Computed values

| Formula | Symmetry | System | Theory | Remark | Result |
|---|---|---|---|---|---|
| gaseous GaMeBr | - | name: bromo(methyl)gallium | G0W0@ωB97X-D3(BJ)//ωB97X-D3(BJ) | not checked against measurements | electron binding energy of occupied level 7, numbered downward from the highest with degenerate levels taken together 13.7 eV; electron binding energy of occupied level 8, numbered downward from the highest with degenerate levels taken together 14.5 eV; electron binding energy of occupied level 9, numbered downward from the highest with degenerate levels taken together 14.6 eV; electron binding energy of occupied level 10, numbered downward from the highest with degenerate levels taken together 22.6 eV; electron binding energy of occupied level 11, numbered downward from the highest with degenerate levels taken together 23.4 eV; electron binding energy of occupied level 12, numbered downward from the highest with degenerate levels taken together 26.7 eV |
| amorphous Ga-Zn oxide (Ga:Zn = 1:5) | - | O atom (bonded to 1 Ga and 3 Zn; 3.53 Å from the defect) at interstitial H (charge +1; as a hydroxyl; nearest metals Zn at 2.3 Å, Zn at 2.3 Å, Zn at 2.5 Å, Zn at 2.6 Å and Zn at 2.6 Å) | HSE06 on r2SCAN geometries | such values missed their lab check; a learned potential made the glass | ¹⁷O quadrupole coupling C_Q (eQV_zz/h) 3.52 MHz |
| hydroxylated α-Al2O3(1-102) slab bearing 4.1 terminal and 4.1 bridged OH per square nanometer of surface | - | band of the O-H stretch of OH bonded to Al and Hf (the lower in wavenumber of 2 such; one mode per cell) at the reacting site after the step O-H* + HfCl4 → O-HfCl3* + HCl, simulation cell of 1.2 nm² | rev-vdW-DF2 | the product may have lower forms | mean length of the bonds involved in the stretch 0.980 Å |
| monoclinic hafnium oxide | P21/c | Nb_Hf–In_Hf complex, charge 0, atom: Nb with 7 O at 1.88 to 2.27 Å, part of the defect | DFT-r2SCAN | - | QTAIM atomic charge of Nb in the ground state 2.82 e |
| H-Ge(111) surface with each top Ge atom singly terminated | - | etch step (*Ge)GeH2(OH) + HF(g) → *GeH + GeH2F(OH)(g) (HF breaking the last Ge-Ge back bond), in-plane cell area of 1.25 nm² | r2SCAN+rVV10 | its k-points omit Γ, so the gap may be too wide | vacuum-aligned HOMO level of the starting slab -4.89 eV; lowest unoccupied orbital energy of the initial slab on the absolute vacuum scale -3.41 eV; vacuum-referenced energy of the slab's highest occupied state after reaction and desorption of any volatile product -4.69 eV |
| amorphous InGaZnO4 (cooled at 3 K/ps) | - | O atom (bonded to 2 In and 1 Ga; to 3 In and 1 Ga without the defect; 2.63 Å from the defect) at an O vacancy (charge +2; the missing O was bonded to 2 In, 1 Ga and 1 Zn; nearest metals Zn at 2.3 Å, Ga at 2.3 Å, In at 2.4 Å, In at 2.4 Å and Zn at 3.7 Å) | HSE06 on r2SCAN geometries | such values missed their lab check; a learned potential made the glass | ¹⁷O quadrupole coupling C_Q (eQV_zz/h) 3.65 MHz |
| surface reaction NH3* + Cl* ⟶ NH2* + HCl* on the Al/Ru-terminated RuAl(110) slab | - | - | optB88-vdW//rev-vdW-DF2 | the same calculation in rev-vdW-DF2 missed its lab check | activation energy Ea (reference: reactants adsorbed separately) 1.57 eV |
| gallium arsenide | - | v_Ga–Te_As complex, charge -1, spin 1/2, about Cs symmetry, nucleus: As with 4 Ga at 2.45 to 2.48 Å, 4.06 Å from the atom with the most spin, mean of 2 alike | DFT-HSE06 | sensitive to the k-mesh; the isotropic part lacks core polarization; in a test radical the isotropic part was over 25% off the all-electron value | A_iso(⁷⁵As) 20.7 MHz; b(⁷⁵As) (anisotropic hf term, A∥ = a + 2b) 19.0 MHz |
| amorphous In-Zn oxide (In:Zn = 1:2) | - | Zn atom (bonded to 4 O; 3.51 Å from the defect) at interstitial H (charge +1; as a hydroxyl; nearest metals Zn at 2.3 Å, Zn at 2.5 Å, Zn at 2.5 Å, In at 2.6 Å and Zn at 2.7 Å) | DFT-r2SCAN | not checked against measurements; a learned potential made the glass; without the cell's charged background, about 0.2 eV higher per unit of positive charge; with the core hole its sign may differ | initial-state Zn 1s core-level shift (CLS) from the mean Zn binding energy in the defect-free film -0.14 eV; initial-state contribution to the Zn 1s binding energy shift, referenced to the same atom with no defect present 0.00 eV |
| β-Si3N4(0001) functionalized with NH2 at 6.0/nm² and NH at 6.0/nm² | - | band of the symmetric N-H stretch of weakly hydrogen-bonded NH2 bonded to Hf and Si (the lower in wavenumber of 2 such; one mode per cell) at the reacting site before the step N-HfCl(NH2)2* + NH3 → N-Hf(NH2)3* + HCl (earlier: HfCl4 binds at N-H and loses Cl as HCl, then NH3 replaces the grafted group's Cl with NH2, releasing HCl (twice)), simulation cell of 1.5 nm² | rev-vdW-DF2 | not checked against measurements | IIR per cell (E ⊥ surface) 24 km/mol |
| monoclinic zirconia | - | v_O–Ca_Zr complex, charge -1, spin 1/2, on the O site with 3 Zr at a mean 2.09 Å, about C1 symmetry, nucleus: O with 3 Zr at 2.09 to 2.26 Å and 1 Ca at 2.34 Å, 4.54 Å from the atom with the most spin | r2SCAN on HSE06 geometries | - | ¹⁷O nuclear quadrupole coupling e²Qq/h 1.77 MHz; net spin within the atom's Voronoi cell 0.036 electrons |
| clean (10-10) surface of AlN | - | surface Al atom (bonded to 3 N, and to N of the adsorbate; 0.1 Å above the adsorbate-free surface's top heavy atom; Al-N 1.81 to 1.93 Å, Al-adsorbate N 1.93 Å) beside reacted Sn(NMe2)4 (split into C4H12N2Sn (on Al and N), C2H6N (on Al and N) and C2H6N (on Al)), coverage = 0.59/nm2 | HSE06 ΔSCF on r2SCAN+rVV10 geometries | its lab check passed, but had no case like this; its calibration, in a metal, may not carry over; other products may be lower | Al 2p3/2 core ionization energy (relative to the vacuum level of the surface with no adsorbate, calibrated using one experimental peak) 77.14 eV |